DFT results

Crystal & Case & Method & Remark & ΔΔE_TS (covered − clean, each vs. gas phase) [eV] \\
\hline
surface reaction Rh(MeNC(Me)NMe)(CO)2(a) → Rh(CH3NC(CH3)NCH2)(CO)2(a) + H(a) on Rh(111) with a preadsorbed Al density of 11.4 nm⁻² & 1.57 nm² cell, Me-amd: N,N'-dimethylacetamidinate & RPBE//rev-vdW-DF2 & the layer has a lower arrangement that the search missed; the surface itself rearranges; the search may have missed a lower arrangement of the layer; it binds differently on the clean surface & -0.29 \\
reaction Ru(chd)(CO)3* → Ru(CO)3* + chd* on Ru(10-15) precovered with 11.8 H per nm² & 1.69 nm² cell, chd: 1,3-cyclohexadiene & r2SCAN+rVV10//rev-vdW-DF2 & the same calculation in rev-vdW-DF2 missed its lab check on clean surfaces' barriers; the clean surface was searched harder than the layer; DFT didn't follow the whole path; it binds differently on the clean surface; the clean surface's value is doubtful & 2.32 \\